Calculated properties

compound; space group; system; method; remark; surface energy σ [J m⁻²]
Li1 Sb2; Fm3̄m; (1 1 1) facet; r2SCAN+rVV10; perhaps lowered by a distortion; 0.44
Sb3 Sc4 Se1; Cmmm; (2 0 1) facet; r2SCAN meta-GGA; -; 0.51
nitrogen trifluoride; R3m; (325̄1) facet; r2SCAN meta-GGA; -; 0.02
Ag1 S1 Tl1; Pnma; (2 0 1) facet; r2SCAN meta-GGA; -; 0.29
Hf2 Ni1; I4/mcm; (1 0 3) facet, non-spin-polarized; r2SCAN meta-GGA; -; 2.26
strontium aluminum niobate; Fm3̄m; (1 0 0) facet; r2SCAN meta-GGA; -; 1.38
GeSbTe; P3m1; (11-20) surface; r2SCAN meta-GGA; -; 0.47
S2 Sc3 Si1; Immm; (1 5 0) facet; r2SCAN meta-GGA; -; 0.87
B13 Sc5 Ta2; Cmcm; (1 3 1) facet; r2SCAN meta-GGA; -; 2.77
Sr2C3; I-43d; (110) surface; DFT (PBEsol); -; 0.72
monoclinic Sr₂ScSbO₆; -; (1 1 2) facet; r2SCAN meta-GGA; -; 1.43
tungsten sulfoselenide; P6̄m2; (0001) facet; r2SCAN+rVV10; -; 0.19
As4 Cd2 Si1; I4̄; (1 0 3) facet; r2SCAN meta-GGA; -; 0.22
Cs2RbInBiAs; Ima2; (010) surface; r2SCAN+rVV10; -; 0.17
Ni1 O5 Ti2; Cmcm; (0 0 1) facet; r2SCAN+U; -; 0.98
Ge1 Mo6 Os1; Pm3̄; (2 0 1) facet; r2SCAN meta-GGA; -; 2.68
ScAlO3; P63/mmc; (20-21) surface; r2SCAN meta-GGA; -; 1.56
MgAl2Te4; Pmm2; (121) surface; r2SCAN+rVV10; -; 0.45
NbO-type tungsten mononitride; -; (1 1 1) facet; r2SCAN meta-GGA; -; 2.76
Na1 Pt2 S3; P3̄m1; (0001) facet; r2SCAN+rVV10; -; 0.33
Mg2AgB3; R-3m; (0001) surface; r2SCAN meta-GGA; -; 0.92
Ba1 Ga1 Nb1 O6 Sr1; F4̄3m; (2 1 1) facet; r2SCAN meta-GGA; -; 1.32
AgAl3; Pm-3m; (111) surface; r2SCAN meta-GGA; -; 0.69
B4 Er1 W1; Pbam; (0 4 1) facet; r2SCAN meta-GGA; -; 2.52
Be1 F4 Li1 Na1; Pnma; (0 1 0) facet; r2SCAN meta-GGA; -; 0.51
gallium monoxide; Imm2; (1 2 1) facet; r2SCAN meta-GGA; -; 1.14
Be2 Pd1 S1 Se2; P4̄m2; (1 0 0) facet; r2SCAN meta-GGA; may be polar; 0.75
RuBe3; Pmma; (001) surface; r2SCAN meta-GGA; may be polar; 2.68
dicobalt boride; I4/mcm; (1 0 1) facet; r2SCAN meta-GGA; -; 2.79
Bi4 Ca1 Nb2 O11 Te1; Pmc2₁; (1 0 0) facet; r2SCAN meta-GGA; -; 0.41
Nb1 O11 Ta3 Tl2; C222₁; (0 1 0) facet; r2SCAN meta-GGA; -; 0.73
Cu1 P1 S1 Si1; R3m; (112̄3) facet; r2SCAN+rVV10; may be polar; 1.02